Computed values

RuAsP (Pmn21), -2.25% uniaxial strain along [001], other dimensions held / HSE06 hybrid DFT / theoretical band gap 1.01 eV [experimental value: unstrained RuAsP (phase not stated): optical gap 0.8 eV (298 K, approximate, sintered powder, diffuse reflectance)]
ordered InTe0.125S0.375Se0.5 (P3m1, No. 156), under uniaxial strain of +2% in the [1-100] direction / SevenNet-0+D3(BJ) (machine-learned potential) / energy relative to the unstrained cell 1.088 meV/atom / uniaxial stress, positive in tension 0.685 GPa
NiCo2Si6 (P-3m1, No. 164), -1% (0001) biaxial strain / PET-OMat-S (machine-learned potential) / volume 12.8 Å³/atom
TiCo3K2F12 (R-3m, No. 166) / r2SCAN meta-GGA / magnetic moment 0.50 μB/atom